Calculated properties

* D03 Cu$_{3}$Al, Au$_\text{Al}$, 1 in 8: r²SCAN+rVV10 (remark: doubtful) substitution energy 0.87 eV